CuAl2 (copper dialuminide) in I4/mcm, #140, one S atom captured by the Al monovacancy, S next to 4 Al and 2 Cu, including the vacancy's formation, S taken from S2 gas, removed Al referred to the pure element by r2SCAN (remark: not checked against measurements) → solution energy E_sol excluding zero-point energy -0.15 eV, ZPE-corrected solution energy -0.13 eV
NiAl (nickel monoaluminide) in Pm-3m, #221, Br interstitial defect, most stable site, Br next to 4 Ni and 4 Al, Br taken from Br2 gas by r2SCAN (remark: not checked against measurements; the small cell strains the interstitial, raising its energy) → solution energy E_sol excluding zero-point energy 7.83 eV, ZPE-corrected solution energy 7.86 eV